Simulation summary

the gas-phase dissociative ionization e⁻ + NiCpH → NiH + Cp⁺ + 2 e⁻ / ωB97M-V//ωB97X-D3(BJ) (remark: not checked against measurements; unsure, as CCSD(T) disagrees) / thermodynamic threshold energy at 0 K: 11.03 eV
amorphous TiO₂ with 4.1 OH/nm², reaction Ru(tmm)(CO)3 → Ru(tmm)(CO)2* + CO (Ru(tmm)(CO)3 = tricarbonyl(trimethylenemethane)ruthenium) at a full inhibitor layer of pyridine (bound by pyridine + H* → C5H6N*; 1.4 per nm²), cell footprint 1.46 nm² / r2SCAN+rVV10 (remark: an unconfirmed saddle; one patch of a glass that a learned potential made; the reference layer relaxed to a lower form) / q_Bader of the reacting O atom at the transition state: -1.18 e / q_Bader of the reacting Ru atom at the transition state: 0.89 e / q_Bader of the reacting C atom at the transition state: 1.17 e
Cu2O(100) with 5.6 bridging OH per nm² (a model of copper's native oxide), tricarbonyl(trimethylenemethane)ruthenium adsorbed on a full inhibitor layer of ethanol (bound by EtOH + OH* → C2H5O* + H2O; 5.6 per nm²), 1.43 nm² cell / r2SCAN+rVV10 / shortest distance from the molecule's H to an inhibitor's C: 2.72 Å / vertical distance of the precursor's Ru above the undisturbed layer's highest heavy atom: 3.9 Å / Bader charge of the adsorbate: -0.01 e
wurtzite GaN [P63mc], Ni on Ga's site, neutral, 3 unpaired electrons, 1e20 defects/cm³, averaged over directions / PBEsol (partly with r2SCAN force constants) + T-matrix and Boltzmann transport (remark: the same calculation in r2SCAN missed its lab check; leaves out scattering by the defect's spin or reorientation) / lattice thermal conductivity κL at 200 K: 319 W/m-K / lattice thermal conductivity κL at 400 K: 141 W/m-K / lattice thermal conductivity κL at 600 K: 90.2 W/m-K